According to r²SCAN ΔSCF on r²SCAN+rVV10 geometries, a C atom (bonded to 3 F and C) of gaseous 2,2,2-trifluoroethanol (CF3CH2OH) (gas phase, single molecule) has a C 1s binding energy (referenced to the vacuum level, calibrated to one measured line) of 298.49 eV, a shift in C 1s core ionisation energy relative to carbon attached to 4 H in CH$_4$ gas of 7.65 eV, a C 1s CLS in the initial-state approximation, relative to C bonded to 4 H in an isolated CH$_4$ molecule of 7.57 eV and a final-state term of ΔBE(C 1s) vs. gas-phase CH$_4$ (reference C bonded to 4 H) of 0.08 eV. At the rev-vdW-DF2//r²SCAN+rVV10 level, the reaction SiH2(g) + H* → SiH3* (insertion in a surface bond) at a surface Si atom on hydrogen-terminated Si(110) surface (surface cell area 1.25 nm²) (remark: not checked against measurements; a structure isn't fully relaxed) shows an E$_{ads}$ before reaction (negative = bound) of -1.08 eV and a reaction energy from separated reactants to product of -2.65 eV. According to binary-encounter-Bethe (BEB) theory on Hartree-Fock orbitals with an ωB97M-V threshold, gaseous OsF2 (name: osmium difluoride) (remark: not checked against measurements; Hartree-Fock's electronic state may differ from DFT's) has a total electron impact ionisation cross-section at 12 eV of 0.103 Å², a total electron impact ionisation cross-section at 15 eV of 0.517 Å², a total electron impact ionisation cross-section at 20 eV of 1.65 Å², a total electron impact ionisation cross-section at 30 eV of 3.76 Å², a total electron impact ionisation cross-section at 50 eV of 5.73 Å² and a total electron impact ionisation cross-section at 70 eV of 6.45 Å². At the ωB97M-V/SMD//B3LYP-D4 level, the TS2 structure on the Si–O cleavage pathway of Si(OH)$_2$F-OSiH$_3$ (a molecular model of SiO$_2$) reacting with H$_3$PO$_4$ in water (3 further explicit waters, etchant at 1 mol/L, associative path; at this point: Si-O breaks and H transfer) shows a Wiberg bond index of the Si–O bond to the leaving group of 0.20, a net atomic charge of the silicon centre from intrinsic atomic orbitals of 1.96 e and a net atomic charge of the leaving O from IAO population analysis of -0.88 e. At the harmonic transition-state theory on optB88-vdW//rev-vdW-DF2 level, PH$_3$(a) → PH$_2$(a) + H(a) on RhAl(110)-Al/Rh (remark: the same calculation in rev-vdW-DF2 missed its lab check on barriers; the saddle is mainly another motion than the bond's breaking) shows a log10 k$_{fwd}$ (s⁻¹) at 200 °C of 10.1, a log10 k$_{fwd}$ (s⁻¹) at 300 °C of 10.4, a log10 k$_{fwd}$ (s⁻¹) at 400 °C of 10.6, a log10 of the reverse rate constant in s⁻¹ at 300 °C, per site at unit coverages of 6.4 and a log10 of the fraction of gas-phase collisions with the surface that lead to reaction at 300 °C of 0.0. At the PBEsol on rescaled r²SCAN geometries level, a free-standing 1.47 nm diameter [100] nanowire of RuAl (Pm-3m) (38 atoms per repeat, as Al19Ru19) (remark: functionals differ widely on its moments) shows a maximum atomic magnetic moment of 0.00 μB. According to PBE0-D3(BJ)/SMD//B3LYP-D4, the aqueous reaction HF + Si(OH)(AsH2)(SiH3)2 → SiF(OH)(AsH2)(SiH3) + SiH4 (undissociated molecules at 1 mol/L in pure water, no explicit solvent) (remark: checked against only a few measurements; the continuum hydrates HF too weakly) has a ΔG of reaction (25 °C) of -115.4 kJ mol⁻¹. According to r²SCAN, InP (F-43m) with a substitutional selenium concentration of 1.2×10²¹ cm⁻³ (6.25% of the phosphorus sublattice) (neutral dopants in a periodic supercell, lattice constants fixed at the undoped r2SCAN+rVV10 values, without SOC) (remark: the same calculation in HSE06 missed its lab check) has a BM shift (undoped host, RBA, same electron density n) of 1.125 eV, an electron effective mass from the plasma frequency (undoped host, rigid bands, same n) of 0.301 m_e and an unscreened plasma energy E$_p$ for an equal density of conduction electrons in the frozen band structure of the undoped crystal of 2.37 eV. According to ωB97M-V//ωB97X-D3(BJ), the gas-phase dissociative ionization e⁻ + HfCp2Br2 → HfCpBr2 + Cp⁺ + 2 e⁻ (remark: not checked against measurements) has a thermochemical threshold at 0 K of 12.34 eV. According to PBEsol ΔSCF on r²SCAN+rVV10 geometries, a C atom (bonded to 2 H and C, and to Zn of the surface) of intact adsorbed GaEt3 on clean amorphous InGaZnO$_4$ surface (adsorbate coverage of 0.86 per nm²) (remark: not checked against measurements; one small patch, and a learned potential made the glass; partly dissociated, with a bond stretched by over 18%; at best metastable, as a reacted form is lower) has a core-level C 1s binding-energy shift (relative to C bonded to 2 H, C and Ga in gaseous GaEt3) of 0.43 eV. At the PBEsol on HSE06 geometries level, the H-N pair (H$_\text{i}$–N$_\text{O}$) in alpha-Al$_2$O$_3$ (q = +1, S = 1/2, approximately C1 symmetry) shows a sum of Al atomic spin populations of 0.03 electrons, a sum of H atomic spin populations of 0.03 electrons, a sum of N atomic spin populations of 0.51 electrons and a sum of O atomic spin populations of 0.43 electrons. At the r²SCAN+rVV10 level, (cyclopentadienyl)tris(dimethylamido)hafnium adsorbed on a full inhibitor layer of benzotriazole (bound by benzotriazole → C6H5N3*; 2.0 per nm²) on bare W(110) slab (1.48 nm² surface unit cell) (remark: the adsorbed precursor has a lower state, perhaps behind a barrier) shows a nearest-neighbour distance from the molecule's N to inhibitor H of 2.35 Å, an elevation of the precursor's Hf above the highest non-hydrogen atom of the undisturbed layer of 2.0 Å and a Bader charge of the adsorbate of 0.02 e. At the transition-state theory on rev-vdW-DF2//r²SCAN+rVV10 level, the reaction MoO2Cl2 → MoO2Cl2* (between the inhibitors) at a full inhibitor layer of ethanethiol (bound by EtSH → C2H5S* + ½ H2; 5.9 per nm²) on bare Mo(110) (1.54 nm² cell, gas at 10 Pa) (remark: not checked against measurements; from a constrained structure, not a true saddle; the inhibitors move aside, over an unknown barrier; the top may be a constrained point on the way into the layer; with estimated vibrations) shows a decadic logarithm of the reverse reaction rate constant, k in s⁻¹, at 400 °C of -6.8 and a log10 γ (γ = reaction probability per collision) at 400 °C of -5.5. According to HSE06-D3(BJ)//r²SCAN+rVV10, gaseous InF2(C2H5) (remark: only r2SCAN+rVV10 has a lab check's verdict) has a ΔE$_{dim}$ per dimer, negative when the dimer is bound of -2.05 eV. According to PBE0-D3(BJ)//ωB97X-D3(BJ), the gas-phase ion-pair formation e⁻ + Si(SiH3)F3 → Si(SiH3)F2⁺ + F⁻ + e⁻ (remark: not checked against measurements) has a thermochemical threshold at 0 K of 10.92 eV. At the LAK level, interstitial O in a stack of monoclinic HfO2(001) between TaC(001) electrodes (7.9 Å from the electrode's outer plane at interface 1, in the monoclinic HfO2, 7.5×10¹³ per cm²) (remark: one site in one model; the defect moves or rebonds away from this site; includes a wider rearrangement of the stack; a lone defect's would differ; only one void was searched; not checked against measurements) shows an E$_f$(E$_F$,electrode) relative to molecular O$_2$ of -4.82 eV. According to rev-vdW-DF2, CH$_2$CHCHCH$_2$ on the (0001) surface of ruthenium has a ΔZPVE on adsorption of -0.05 eV, a Bader charge on the adsorbate (net) of -0.43 e, an adsorption-induced work function change at a coverage of one adsorbate per 1.02 nm² of -0.79 eV and a highest harmonic vibrational frequency of the adsorbate of 3071 cm-1. At the r²SCAN level, an O atom (bonded to 1 In and 2 Ga; 3.28 Å from the defect) at an O vacancy (charge 0; the missing O was bonded to 3 Ga; nearest metals Ga at 1.4 Å, Ga at 1.5 Å, Ga at 2.3 Å, Ga at 2.7 Å and Ga at 3.4 Å) in amorphous In-Ga-O with In:Ga = 1:5 (remark: such values missed their lab check; a learned potential made the glass; includes a lasting rearrangement of the glass) shows an oxygen-17 quadrupolar coupling C_Q of 5.26 MHz and an asymmetry parameter of the nuclear quadrupole interaction of 0.22. According to dielectric-dependent range-separated hybrid r²SCAN, free-standing monolayer ZrNCl (β) (remark: such values missed their lab check) has an E$_V$ relative to E$_{vac}$ of -7.97 eV. At the r²SCAN-D4//ωB97X-D3(BJ) level, the gas-phase dissociative ionization e⁻ + Ru(C6H6)(chd) → Ru(C6H6) + chd⁺ + 2 e⁻ (chd: 1,3-cyclohexadiene) (remark: not checked against measurements; the double hybrid and the other functionals disagree) shows a thermochemical threshold at 0 K of 11.39 eV. According to ωB97M-V/C-PCM//B3LYP-D4, the aqueous cleavage of the Si-N bond of Si(NH2)3-NH2 (a cluster model of silicon nitride) by HF with H3O⁺ (3 further explicit waters, etchant at 1 mol/L, its parts already together, associative path) (remark: this method missed its lab check; ωB97M-V's Si-N barriers are far below those from measured etch rates) has a Gibbs energy of activation at 25 °C taken as the largest increase from the reactants or any preceding minimum of 34.9 kJ mol⁻¹ and a log10 of the Eyring rate constant per bond (s⁻¹) at 25 °C and 1 M preassociated etchant of 6.7. According to DD-r²SCAN, a P atom occupying an O lattice site (P$_\text{O}$) in monoclinic HfO$_2$ (3-fold Hf-coordinated O site, mean distance 2.08 Å, total magnetic moment 0 μB for q = +1 and 1 μB for q = 0) (remark: it has rearranged away from the named sites; a lower electronic state was found; one charge is never the lowest (negative U); other motions may carry the capture; the carrier changes its orbital on the way; the host also self-traps holes; such barriers missed their lab check, and real ones can be far lower) has a ΔE$_b$ for h⁺ capture (Marcus), initial charge state 0 of 0.47 eV. At the ωB97M-V/SMD//B3LYP-D4 with no outer waters level, Sr(NH$_3$)(OH)(H$_2$O)$_5$⁺ (aq) (pentagonal bipyramid, 2S+1 = 1) shows a strontium–ammonia Wiberg bond order of 0.07, a Sr-OH bond order (Wiberg) of 0.10 and a Wiberg bond index (WBI) of the Sr–water bond of 0.05. At the ωB97M-V/SMD//B3LYP-D4 level, Si–Si bond cleavage by aqueous F⁻ at the (100)-like SiH(OH)-Si edge site of the H-terminated Si10 cage cluster (plus 3 explicit H2O, etchant conc. 1 M, proceeding associatively) (remark: this method missed its lab check; no saddle was found, so a constrained structure stands in for it) shows a free energy of the second transition state (Si–Si bond breaking) with respect to the isolated reactants at 25 °C of 35.0 kJ mol⁻¹. According to rev-vdW-DF2//r²SCAN+rVV10, Mo(CO)6 adsorbed on a full inhibitor layer of benzenethiol (bound by PhSH + NH2* → C6H5S* + NH3; 3.4 per nm²), less one molecule per cell, on amorphous Si3N4 with 4.3 NH2 and 4.3 NH per nm² (1.16 nm² cell) (remark: not checked against measurements; one patch of a glass that a learned potential made; the slab has a lower form) has an energy of molecular adsorption, with negative values meaning bound of -0.40 eV. According to r²SCAN, TiN (Fm$\bar{3}$m) (relaxed [100] tensile loading at a fixed hydrostatic pressure of 8 GPa, with the pressurized crystal as the stress and strain reference) has a transverse strain ε_[010] under an applied tensile strain of 1% of -0.2 %, a transverse strain ε_[010] under an applied tensile strain of 2.5% of -0.4 %, a transverse strain ε_[010] under an applied tensile strain of 5% of -0.8 % and a transverse strain ε_[010] under an applied tensile strain of 7.5% of -1.1 %. At the HSE06 ΔSCF on r²SCAN geometries level, a La atom occupying a Hf lattice site (La$_\text{Hf}$) in HfZrO$_4$ (Pc) (polar orthorhombic phase, Hf and Zr in alternate (001) planes, charge -1, atom: O with 2 Zr at 2.11 to 2.24 Å, 1 Hf at 2.15 Å and 1 La at 2.43 Å, 2.4 Å from the defect) (remark: such values missed their lab check) shows a ΔE$_B$(O 1s) relative to the same site in the perfect lattice of -0.50 eV and a ΔE$_B$(O 1s) relative to the perfect-crystal O site average of -0.25 eV. At the rev-vdW-DF2//r²SCAN+rVV10 level, the reaction Ge2H6(g) → GeH3* + GeH3* (dissociative adsorption; the two halves go to facing atoms of two dimer rows) at whichever two nearby dimer atoms give the lowest path (bare Ge and bare Ge) on clean Ge(001)-(2×1) (surface cell area 2.56 nm²) (remark: not checked against measurements) shows an E$_{ads}$ before reaction (negative = bound) of -0.50 eV, a reaction energy from separated reactants to product of -1.24 eV and an energy of the product at the best site found, relative to the separated reactants of -1.61 eV. According to ωB97M-V//ωB97X-D3(BJ), the gas-phase dissociation Bi(OMe)3⁺ → Bi(OMe)2⁺ + OCH3 (remark: not checked against measurements) has a D(0 K) of 1.07 eV. At the DD-PBE0 on HSE06 geometries level, Al on Sn's site in rutile SnO2 (P42/mnm) (charge +1, spin 1, about C1 symmetry, nucleus: Sn with 6 O at 2.03 to 2.23 Å, 2.23 Å from the atom with the most spin) (remark: the isotropic part lacks core polarization) shows an a$_{iso}$(¹¹⁹Sn) of 50.5 MHz and an A$_{dip}$(¹¹⁹Sn) (A∥ = A$_{iso}$ + 2A_dip) of 2.82 MHz. According to r²SCAN+rVV10 + transition-state theory with a kT/h prefactor, an undercoordinated C atom with three Si neighbours near the interface of 4H-SiC/SiO$_2$ on the polar faces of the 4H-SiC (0.8 Å into the 4H-SiC from interface 2, the C face, (000-1), of 4H-SiC against SiO2, total charge 0, reaction: C-H + HF → C-F + H2) (remark: one path at one site in one model; not checked against measurements) has a log10 of the ZPE-corrected forward rate constant in s⁻¹ at 125 °C of -50.7, a log10 of the ZPE-corrected forward rate constant in s⁻¹ at 400 °C of -24.5, a log10 of the ZPE-corrected reverse rate constant in s⁻¹ at 125 °C of -25.8 and a log10 of the ZPE-corrected reverse rate constant in s⁻¹ at 400 °C of -9.8. According to LDA, monoclinic (P21/c) Hf0.5Zr0.5O2 with Sr on 6.25% of the cation sites and compensating vacancies on 3.12% of the O sites (clamped to the polar phase's (111) plane at 0% biaxial strain, in its own lowest orientation, one quasi-random Hf15Zr15Sr2O62 cell) (remark: not checked against measurements; the monoclinic phase is strongly distorted) has a ⟨ε^S⟩, static relative permittivity of 22.5, a clamped static ε$_⊥$, with the long axis at approx. 55° and the twofold axis at approx. 55° to the film normal and the normal within its acute angle of 21.1, a mean optical dielectric constant of 5.01, a smallest principal component of the clamped static dielectric tensor of 17.4, an intermediate principal value of the clamped static dielectric tensor of 21.9 and a largest principal static dielectric constant at fixed strain of 28.1.